First-principles data

Q: What does EAM (force field) give for intermetallic NiAgCu₂ [R3m, rhombohedral]?
A: The single-crystal elastic constant C44 is 26.16 GPa, the Poisson's ratio (Voigt–Reuss–Hill average) is 0.388, the aggregate compressional wave velocity VP is 4.114 km s⁻¹, the transverse elastic wave velocity in the polycrystal is 1.758 km s⁻¹ and the Debye temperature from elastic constants is 249.3 K.

Task: estimate the DFT-r2SCAN result for a monoclinic zinc diarsenide(001) slab (7.8-Å-thick slab).
Answer: surface energy per unit area 0.64 J/m^2

Task: estimate the PET-OMat-S (machine-learned potential) result for Si substituting for Ga in Y2GaTe [C2/c] (1 in 10).
Answer: ΔE_sub -0.33 eV

Q: What does DFT (LDA) give for the point defect P_{As} (next to 1 Al and 3 Ga) in Al5 As3 Ga1 Sb3 [P3m1, trigonal] (substituted fraction x = 1/12) (remark: doubtful: it includes the strain energy of another functional's geometry)?
A: The ΔE_sub is -0.01 eV.

Q: What does DFT-HSE06 give for the point defect Zr_{Ta} (site 1 of 4) in intermetallic Ta₁₅W [Pm-3m, cubic] (substituted fraction x = 1/30)?
A: The density of states within about 0.4 eV of the Fermi energy is 1.059 states/eV per atom.

Q: What does AM05 give for a slab model of the (11-20) surface of intermetallic Zr₂Zn₂GaAl (about 8 Å thick, with indium in place of the outermost aluminum)?
A: The density of states within about 0.2 eV of the Fermi energy is 0.618 states/eV per atom.

Task: estimate the DFT-PBEsol result for the (100) surface of TiCo2Al [Imm2] (9.2 Å film).
Answer: calculated bandgap 0.00 eV

Task: estimate the DFT-r2SCAN result for the scandium lead zirconium oxide Sc₂PbZrO₆ [R3, rhombohedral].
Answer: a-axis length 5.565 Å and lattice parameter c 14.62 Å

Task: estimate the DFT-PBEsol result for the point defect Ga_{Sn} in palladium gold tin antimonide Pd₂AuSnSb [P3m1, trigonal] (substituted fraction x = 1/6).
Answer: density of states within about 0.4 eV of the Fermi energy 0.383 states/eV per atom

Task: estimate the DFT-r2SCAN result for intermetallic Li₈Rh₄Al₃Ga [P-43m, cubic].
Answer: reflectivity at 589 nm 68.74 %, real refractive index (589 nm) 1.704 and extinction coefficient at 193 nm 1.145

Task: estimate the DFT-HSE06 result for an ordered Sc₀.₆Ga₀.₄N(010) slab [Immm, orthorhombic] (4.4-Å-thick slab).
Answer: ionization energy 4.59 eV

Q: What does DFT-r2SCAN give for the point defect Au_{Si} in wurtzite-stannite Cu₂HgSiS₄ (substituted fraction x = 1/4)?
A: The a-axis length is 7.619 Å, the b lattice parameter is 6.491 Å, the lattice parameter c is 6.337 Å, the average distance from the impurity site to the 4 nearest atoms is 2.411 Å and the change in cell volume per atom is 1.956 %.

Task: estimate the DFT-r2SCAN result for the (110) surface of Ti5Pt4Pd [P4/mmm] (5.9 Å film).
Answer: density of states within about 0.2 eV of the Fermi energy 1.243 states/eV per atom

Q: What does DFT-HSE06 give for Al8 Ca1 Cu2 Pt2 Sr3 [Cm, monoclinic]?
A: The formation energy per atom is -0.59 eV atom⁻¹.

Q: What does DFT-r2SCAN give for intermetallic CrIr₂Rh [I-4m2, tetragonal]?
A: The a-axis length is 3.794 Å, the lattice parameter c is 7.597 Å, the ρ_calc is 16.38 g/cc, the average nearest-neighbor distance is 2.683 Å and the shortest interatomic contact is 2.683 Å.

Q: What does PBEsol+U give for the (0001) surface of Tb2O3 [P-3m1] (5.8 Å film) (remark: doubtful: the run may have ended in a false, metastable or unconverged electronic or spin state)?
A: The density of states within about 0.2 eV of the Fermi energy is 1.996 states/eV per atom and the electron spin polarization in an energy window around EF is -100 %.

Q: What does DFT-HSE06 give for Ga substituting for Sn in La3Sn4Bi [I4/mcm] (1 in 16)?
A: The ΔE_sub is -0.12 eV.

Task: estimate the DFT-HSE06 result for Ir5In3 [Cmmm].
Answer: bulk modulus B 234 GPa

Task: estimate the DFT-r2SCAN result for the point defect Rh_{Pd}× in intermetallic Sc₄Rh₂PdZn [R-3m, rhombohedral] (32 atoms per supercell).
Answer: average displacement of first-nearest-neighbor atoms away from the defect site -0.029 Å and maximum host-atom displacement Δr_max 0.030 Å

Task: estimate the HSE12s result for Co6ZrSi4 [P-6m2].
Answer: density of states within about 0.4 eV of the Fermi energy 0.226 states/eV per atom

Task: estimate the DFT (LDA) result for the point defect Srᵢ× in intermetallic SrIn₈ [I4/mmm, tetragonal] (27 atoms per supercell) (remark: doubtful: the cells may differ in a second way, such as a distortion that only some of them made, so their differences needn't come from the stated change).
Answer: density of states within about 0.4 eV of the Fermi energy 0.442 states/eV per atom

Task: estimate the r2SCAN+rVV10 result for Bi substituting for Te (3-fold site) in Sn2Ge2Se3Te [Pm] (1 in 4).
Answer: ΔE_sub 1.34 eV

Q: What does DFT-HSE06 give for an intermetallic Hf₂Zr₃Rh₃(010) slab [Immm, orthorhombic] (11.7-Å-thick slab)?
A: The calculated bandgap is 0.00 eV.

Task: estimate the DFT (LDA) result for the (010) surface of Rb2H2Te [C2/c] (5.9 Å film).
Answer: EA 1.48 eV

Task: estimate the DFT-HSE06 result for an intermetallic CaSc₄Ga₅(110) slab [P4/mmm, tetragonal] (9.5-Å-thick slab).
Answer: work function φ 3.68 eV

Task: estimate the DFT-HSE06 result for the indium hafnium selenide In₂HfSe₃ [P2₁/m, monoclinic].
Answer: calculated minimum direct energy gap 0.678 eV

Task: estimate the MS0 result for intermetallic TiZn₃ [P6₃/mmc, hexagonal] (remark: doubtful: it includes the strain energy of another functional's geometry).
Answer: formation energy per atom -0.22 eV atom⁻¹

Task: estimate the DFT-r2SCAN result for beryllium diphosphide [P2₁/c, monoclinic].
Answer: a-axis length 8.194 Å, b lattice parameter 6.888 Å and lattice parameter c 7.084 Å

Q: What does DFT-HSE06 give for the (11-20) surface of Pt3Ag [R-3m] (5.5 Å film)?
A: The work function φ is 5.23 eV.

Task: estimate the DFT-HSE06 result for the point defect Cs_{Ba} in intermetallic Ba₂Au₃AgGa₄ [C222, orthorhombic] (substituted fraction x = 1/6).
Answer: ΔE_sub 2.30 eV

Q: What does DFT-PBEsol give for a F3 Ir2 O2(001) slab [C2/c, monoclinic] (5.4-Å-thick slab)?
A: The work function φ is 6.40 eV.

Task: estimate the MS-B86bl result for the point defect Si_{Ni}× in iridium nickel silicide IrNiSi [P4/nmm, tetragonal] (24 atoms per supercell).
Answer: density of states within about 0.4 eV of the Fermi energy 0.596 states/eV per atom